Computed values

| compound | system | functional | remark | result |
|---|---|---|---|---|
| gas-phase reaction SeF2 + H2O → SeF(OH) + HF | - | transition-state theory on ωB97M(2)//PBE0-D3(BJ) | not checked against measurements; the barrier from the reactants' complex may be much higher | log10 of the effective first-order rate constant in s⁻¹ for 100 Pa of coreactant at 200 °C -9.8; log10 of the effective first-order rate constant in s⁻¹ for 100 Pa of coreactant at 300 °C -7.6; log10 of the effective first-order rate constant in s⁻¹ for 100 Pa of coreactant at 400 °C -6.1 |
| pristine (100) surface of TiN | reaction [C6H6N]* + Hf(NMe2)4 → NMe2* + [C6H6N]Hf(NMe2)3 (Hf(NMe2)4 = tetrakis(dimethylamido)hafnium) at a full inhibitor layer of aniline (bound by aniline → C6H6N* + ½ H2; 4.5 per nm²), 1.78 nm² cell, gas at 10 Pa | transition-state theory on rev-vdW-DF2//r2SCAN+rVV10 | not checked against measurements; from a constrained structure, not a true saddle; its electronic state is in doubt; the final products' energy is unknown; with estimated vibrations | log₁₀ of the net reaction rate per surface site (s⁻¹) at 150 °C, side reactions ignored -54.3; log₁₀ of the net reaction rate per surface site (s⁻¹) at 250 °C, side reactions ignored -45.4; log₁₀ of the net reaction rate per surface site (s⁻¹) at 350 °C, side reactions ignored -39.3 |